DFT results

| Formula | Symmetry | System | Theory | Remark | Result |
|---|---|---|---|---|---|
| disilicon dinitride oxide | Cmc2₁, no. 36 | complex formed by a fluorine-for-oxygen substitution and an aluminum-for-silicon substitution, charge 0, atom: F with 1 Si at 1.70 Å and 1 Al at 1.83 Å, part of the defect | PBEsol ΔSCF on r²SCAN geometries | such values missed their lab check, which had only other elements | core-level F 1s binding-energy shift (relative to F on O's site at charge +1) -0.76 eV |
| bare m-HfO₂(1̄11) surface | - | F atom (in F4Ta; bonded to Ta, and to Hf of the surface; F-Ta 2.13 Å, F-surface Hf 2.08 Å) of reacted TaF5 (split into F4Ta (on Hf and O) and F (on Hf)), at a coverage of 0.76/nm² | HSE06 ΔSCF on r²SCAN+rVV10 geometries | not checked against measurements; other products may be lower | core-level F 1s binding-energy shift (relative to F bonded to Ta in gaseous TaF5, a mean over 5 such atoms) -2.81 eV |
| cubic yttria | - | complex formed by a zirconium-for-yttrium substitution and a fluorine-for-oxygen substitution, charge 0, on the Y site with 6 O at 2.25 to 2.33 Å, atom: F with 3 Y at 2.25 to 2.38 Å and 2 O at 2.80 to 2.86 Å, part of the defect | r²SCAN ΔSCF | such values missed their lab check, which had only other elements | core-level F 1s binding-energy shift (relative to F on O's site at charge +1) -1.01 eV; initial-state part of the F 1s shift (relative to F on O's site at charge +1) -0.81 eV; final-state (screening) part of the F 1s shift (relative to F on O's site at charge +1) -0.20 eV |
| hydroxylated bixbyite In₂O₃(111) surface with 3.4 bridging OH groups per nm² | - | F atom (in C5HF6O2; bonded to C; one of 6 alike) of reacted hexafluoroacetylacetone (enol) (split into C5HF6O2 (on In) and H (on O)), at a coverage of 0.56/nm² | PBEsol ΔSCF on r²SCAN+rVV10 geometries | not checked against measurements; other products may be lower | core-level F 1s binding-energy shift (relative to F bonded to C in gaseous Hhfac, a mean over 6 such atoms) -2.01 eV |
| Ge(100)-2×1 surface saturated with H–Ge–Ge–OH dimers, all oriented the same way within a row | - | F atom (bonded to Ge of the surface; one of 2 alike) of reacted F2 (split into 2 × F (on Ge)), at a coverage of 0.78/nm² | HSE06 ΔSCF on r²SCAN+rVV10 geometries | not checked against measurements; other products may be lower | core-level F 1s binding-energy shift (relative to F bonded to F in gaseous F2) -7.65 eV |
| (0001) face of alpha-phase Al₂O₃, hydroxylated to 5.1 terminally bound and 5.1 bridge-bonded OH per nm² | - | F atom (bonded to Al of the surface; accepting an H bond from O) of reacted HF (split into F (on Al) and H2O (with OH from the slab, with no bond to the surface)), at a coverage of 0.73/nm² | HSE06 ΔSCF on r²SCAN+rVV10 geometries | not checked against measurements; other products may be lower | core-level F 1s binding-energy shift (relative to F bonded to H in gaseous HF) -3.33 eV |
| pristine CoSi₂(111) terminated by a complete Si–Co–Si triple layer | - | F atom (bonded to Mo; 3.7 Å above the adsorbate-free surface's top heavy atom; one of 2 alike) of intact adsorbed MoF6, at a coverage of 0.91/nm² | r²SCAN ΔSCF on r²SCAN+rVV10 geometries | not checked against measurements; partly dissociated, with a bond stretched by over 18%; at best metastable, as a reacted form is lower | core-level F 1s binding-energy shift (relative to F bonded to Mo in gaseous MoF6, after adding the adsorbate-free surface's work function) -4.49 eV; initial-state part of the F 1s shift (relative to F bonded to Mo in gaseous MoF6, after adding the adsorbate-free surface's work function) -1.64 eV; final-state (screening) part of the F 1s shift (relative to F bonded to Mo in gaseous MoF6, after adding the adsorbate-free surface's work function) -2.85 eV |
| clean InAs(110) | - | F atom (in F5W; bonded to W; F-W 1.89 Å) of the adsorbed product of the step WF6 → WF5* + F*, at a coverage of 0.64/nm² | r²SCAN ΔSCF on r²SCAN+rVV10 geometries | not checked against measurements; the product may have lower forms; less sure, as electrons probably drifted into a level that the hole pulls down | core-level F 1s binding-energy shift (relative to F bonded to W in gaseous WF6) -4.31 eV; final-state (screening) part of the F 1s shift (relative to F bonded to W in gaseous WF6) -2.62 eV |